First-principles data

PdTe3Se2 (No. 10) by HSE (remark: doubtful: the cell and its end members may not have kept one structure) -> mixing energy relative to PdTe5 and PdSe5 in the P2/m structure -35.66 meV atom⁻¹